First-principles data

With optB88-vdW//rev-vdW-DF2, we obtain for the reaction Al(CH3)3* → Al(CH3)2* + CH3* on Mo(321) precovered with 3.0 (CH3)3CN per nm² (1.67 nm² cell) (remark: the same calculation in rev-vdW-DF2 missed its lab check on clean surfaces' barriers; the layer has a lower arrangement that the search missed; the layer rearranges into a higher form than its reference, and a lower one may exist; the search may have missed a lower arrangement of the layer; the clean surface's cell may differ in width; the clean surface's value is doubtful) a difference in gas-referenced transition-state energy between the covered and clean surfaces (covered − clean) of 1.41 eV.
Calculations on polar o-Hf0.5Zr0.5O2 with 12.5% of the cations replaced by La and 3.12% of the O sites left vacant as compensation ((111) thin film, in-plane biaxial strain 0%, one Hf14Zr14La4O62 quasirandom supercell, homogeneous ferroelectric switching along the Pbcm path in which O²⁻ penetrates the cation planes) with HSE06 on r2SCAN+rVV10 geometries (remark: includes an atom's hop to another site) yield a calculated bandgap (at the transition state) of 4.5 eV.
Calculations on AlH(CH3)2(ads) → AlH(CH3)(ads) + CH3(ads) on RuAl(100) (Al termination, F precoverage 13.0 nm⁻²) (1.07 nm² surface supercell) with r2SCAN+rVV10//rev-vdW-DF2 (remark: the same calculation in rev-vdW-DF2 missed its lab check on clean surfaces' barriers; the barrier may be too high, as the path starts above the reactants' lowest state; the saddle has no imaginary mode on a rigid slab; the surface itself rearranges; the layer rearranges into a higher form than its reference, and a lower one may exist; any barrier to entering the layer is left out; the saddle is mainly another motion than the bond's breaking) yield a TS energy vs. gas-phase reactant of -0.85 eV.
With B2GP-PLYP-D3(BJ)//ωB97X-D3(BJ), we obtain for the gas-phase ion-pair formation e⁻ + NbO(OH)(OiPr)2 → NbO(OH)(OiPr)⁻ + OiPr⁺ (rearranged) + e⁻ (remark: not checked against measurements) a reaction threshold energy from thermochemistry at 0 K of 9.57 eV.
Calculations on NH3 on the (111) surface of iridium precovered with 7.8 CO species per nm² (1.03 nm² surface supercell) with r2SCAN+rVV10//rev-vdW-DF2 (remark: the same calculation in rev-vdW-DF2 missed its lab check on clean surfaces) yield an adsorption energy E_ads (negative = bound) of -1.13 eV and a change in adsorption energy relative to the clean surface (positive = weaker binding) of 0.35 eV.
With DD-PBE0 on HSE06 geometries, we obtain for substitutional Cr on the Ti site in anatase titanium dioxide (charge +1, spin 1/2, about Cs symmetry, nucleus: Cr with 6 O at 1.63 to 2.07 Å, part of the defect and with the most spin) (remark: transition-metal guests' couplings missed their lab check; the orbital term is left out, and may be large) an isotropic ⁵³Cr hyperfine coupling constant of 29.8 MHz and an axial part (A∥ − A_iso)/2 of the ⁵³Cr hyperfine tensor of 27.1 MHz.
Calculations on a Zn atom (bonded to 4 O; 3.27 Å from the defect) at interstitial H (charge -1; as a hydroxyl; nearest metals Zn at 2.5 Å, Zn at 2.5 Å, In at 2.7 Å, Zn at 2.7 Å and Zn at 2.8 Å) in a-In–Ga–Zn–O with cation ratio In:Ga:Zn = 1:1:4 with LAK on r2SCAN geometries (remark: such values missed their lab check; a learned potential made the glass; metals trap two of the electrons, and in HSE06 such forms are almost never as stable as charge +1; includes a lasting rearrangement of the glass) yield a ⁶⁷Zn quadrupolar coupling constant C_Q of 11.4 MHz.
Calculations on substitutional Ag on the Si site in 3C-silicon carbide (F-43m) (lowest-energy structure taken separately for each charge) with DD-r2SCAN (remark: the spin is unsure; not checked against measurements) yield a relaxation volume (charge state -1, electron reservoir at the VBM) of 9.3 Å3, a charge-state -1 relaxation volume, Fermi level pinned to the conduction band edge of 9.6 Å3, a dE_f/dε_∥ ((001) biaxial strain, tension positive, charge state -1, EF = E_VBM) of -183 meV/%, a dE_f/dε for uniaxial stress ∥ [110] (ε > 0 in tension, q = -1, EF = E_VBM, min. over orientations) of -122 meV/% and a maximum strain derivative of the defect formation energy over orientations, uniaxial tension along [110], charge state -1, Fermi level at the VBM of -72 meV/%.
With GGA-PBEsol, we obtain for Ca/Sn co-substituted wurtzite GaN with cation-site fractions of 4.17% Ca and 4.17% Sn (stress-free, Ga44Ca2Sn2N48 SQS supercell, one configuration) (remark: not checked against measurements) a unit-cell dimension a of 3.219 Å and a unit-cell dimension along the c axis of 5.228 Å.
Calculations on polar orthorhombic (Pca21) ZrO2 with Gd on 12.5% of the cation sites and F on 6.25% of the anion sites (stress-free, one quasi-random Zr28Gd4O60F4 cell, uniform polarization reversal through the tetragonal structure) with r²SCAN (remark: the same calculation in r2SCAN+rVV10 missed its lab check; the tetragonal structure is distorted; real films switch at far lower fields) yield an intrinsic Ec from the steepest slope of the path (forward) of 13.3 MV/cm and an intrinsic coercive field from max. dE/dP along the path, backward switching of 7.6 MV/cm.
Calculations on Ni at an interstitial site in CuAu-I GaAlAs2 (alloy with an ordered atomic arrangement) with DD-RSH-CAM (remark: this charge state isn't settled) yield a shortest Ni–As bond length, q = +2 of 2.49 Å, a shortest Ni–As bond length, q = +1 of 2.37 Å and a shortest Ni–As bond length, q = -1 of 2.42 Å.
With LAK on r2SCAN geometries, we obtain for an O atom (bonded to 1 Ga and 2 Zn at 1.83 to 1.85 Å) in amorphous oxide of Ga and Zn in the atomic ratio 1:2 (non-defective cell, melt-quench realization 7) (remark: such values missed their lab check; a learned potential made the glass) a NQCC C_Q for ¹⁷O of 5.03 MHz.
Calculations on HF2⁻ attack on a TaO(OH)2-OTaO(OH)2 cluster representing Ta2O5 with Ta–O bond rupture in aqueous medium (extra explicit waters: 6, etchant: 1 M, path: new group binds to the metal first) with ωB97M-V/SMD//B3LYP-D4 (remark: this method missed its lab check; includes the metal's uptake of water; the metal may hold too few waters; forms with a further bridge, which can be much lower, were left out) yield a relative electronic energy of the third intermediate, uncleaved bond and a newly bound group other than H2O on the metal, referenced to the infinitely separated reactants of -216.1 kJ/mol and an Eel(product complex) − Eel(separated reactants) of -209.9 kJ/mol.
Calculations on a Si vacancy with added 2 H near the interface of HfO2/SiO2 on Si(001) (3.0 Å deep in Si, interface 1, top SiO2/Si(001) interface) with HSE (remark: one site in one model; shallow levels aren't counted) yield a most stable defect charge state with the Fermi energy at the top of the silicon valence band of 0.00 e and a most stable charge state for a Fermi level at the Si conduction-band edge of -1 e.
With ωB97M-V/C-PCM//B3LYP-D4, we obtain for the aqueous cleavage of the Si-O bond of Si(OH)2-O in the ring Si(OH)2O(SiH2O)2 (a cluster model of strained SiO2) by H3PO4 with H3O⁺ (microsolvated by 3 additional H2O, c(preassociated etchant) = 1 mol/L, associative path) (remark: this method missed its lab check) a relative Gibbs energy of the pre-reactive complex (25 °C, separated reactants as zero) of 41.8 kJ/mol, a Gibbs energy of activation Δ‡G for TS1 measured from the isolated reactants (formation of the Si-O bond, 25 °C) of 72.3 kJ/mol, a Gibbs free energy at 25 °C of adduct intermediate Int1 referenced to the infinitely separated reactants of 54.5 kJ/mol, a relative Gibbs energy of TS2 (2 H transfers, 25 °C, separated reactants = 0) of 75.9 kJ/mol, a Gibbs free energy change from the separated reactants to the second intermediate, an adduct, at 25 °C of 68.9 kJ/mol and a Gibbs free energy of the third transition state (Si–O cleavage with 2 H transfers) relative to the separated reactants at 25 °C of 66.5 kJ/mol.
Calculations on one Ti adatom at the A step of Rh(111), the step with a square microfacet with transition-state theory on RPBE with PBEsol's prefactor (remark: the same calculation in r2SCAN+rVV10 missed its lab check on barriers) yield a terrace site-to-site jump frequency per path at 25 °C of 5.3e+07 s⁻¹, a terrace site-to-site jump frequency per path at 100 °C of 4.8e+08 s⁻¹, a terrace site-to-site jump frequency per path at 250 °C of 6e+09 s⁻¹ and a terrace site-to-site jump frequency per path at 400 °C of 2.4e+10 s⁻¹.
With GGA-PBEsol, we obtain for diffusion of the pair of substitutional Cu and a vacancy on Si sites along the Σ11 (113)[1-10] symmetric tilt grain boundary in fluorite CoSi2 (remark: not checked against measurements) a defect segregation energy with respect to bulk CoSi2 (negative = bound) of -3.01 eV.
Calculations on the reaction cyclo[C(CH3)(SiH)CHCHCHCH]* → cyclo[C(CH3)(Si)CHCHCHCH]* + H* on Sc/Si-terminated ScSi(010) (axes c < a < b) with rev-vdW-DF2 yield a Si–H distance in the transition state, breaking bond of 2.64 Å, a magnitude of the TS imaginary frequency with the slab atoms held fixed of 377 cm^-1, a net charge on the adsorbate at the saddle point (Bader partitioning) of -1.30 e and a ZPE correction to the forward barrier of -0.08 eV.
With r2SCAN ΔSCF on r2SCAN+rVV10 geometries, we obtain for a surface Al atom (bonded to 3 N, and to Cl of the adsorbate; 0.1 Å below the adsorbate-free surface's top heavy atom) beside reacted SiHCl3 (split into Cl2HSi (on Al and N) and Cl (on Al)) on clean (10-10)-oriented AlN surface (surface coverage 1.08 nm⁻²) (remark: its lab check passed, but had no case like this; its calibration, in a metal, may not carry over; other products may be lower) an Al 2p3/2 core ionization energy (relative to the vacuum level of the surface with no adsorbate, calibrated using one experimental peak) of 78.01 eV.
With r²SCAN, we obtain for an added Ru atom in a-Sc2O3 (charge state +1, EF at midgap, averaged over the lowest-energy site of each cell) (remark: not checked against measurements; a learned potential made the glass) a solution energy referenced to bulk Ru of 2.69 eV and an E_sol vs. isolated Ru atom of -3.58 eV.
Calculations on an O atom (bonded to 2 In and 2 Zn; 3.49 Å from the defect) at interstitial H (charge +1; as a hydroxyl; nearest metals Zn at 2.3 Å, Zn at 2.5 Å, Zn at 2.8 Å, Ga at 3.1 Å and Zn at 3.1 Å) in amorphous In-Ga-Zn oxide (In:Ga:Zn = 3:1:2) with r²SCAN (remark: not checked against measurements; a learned potential made the glass; without the cell's charged background, about 0.2 eV higher per unit of positive charge; with the core hole its sign may differ) yield a ΔEB(O 1s, initial state) with respect to the pristine-film O average of 0.27 eV and an initial-state contribution to the O 1s binding energy shift, referenced to the same atom with no defect present of -0.07 eV.
With rev-vdW-DF2, we obtain for atomic Si adsorbed on Ru/Si-terminated CsCl-type RuSi(110) precovered with 6.2 C per nm² (0.97 nm² surface supercell) (remark: the surface itself rearranges; may include a further rebuilding of the surface) a shortest bond between an Si atom of the adsorbate and an Si atom of the surface of 2.30 Å and a closest Si(ads)–Ru(surf) contact of 2.83 Å.
With r2SCAN+rVV10, we obtain for a gain peak (mostly the symmetric Ge-H stretch of GeH3 bonded to Si) in the infrared difference spectrum (after less before, reacting groups only, field normal to the surface, 20 cm-1 line width) of the step Ge2H6(g) → GeH3* + GeH3* (at the two atoms of one dimer (bare Si and bare Si)) on otherwise hydrogen-passivated Si0.5Ge0.5(001)-2×1 surface (2.5 nm² supercell) (remark: the product may have lower forms) a wave number (harmonic) of 2120 cm^-1.
With ωB97X-D3(BJ), we obtain for the gas-phase ligand exchange GeCl3CH2CH3 + Zn(C2H5)2 → GeCl2(CH2CH3)2 + Zn(C2H5)Cl an activation entropy ΔS‡ at 298 K and 1 bar for the singlet pathway from isolated reactants of -204.7 J/(mol K) and a ΔZPE‡ (singlet, relative to separated reactants) of 4.5 kJ/mol.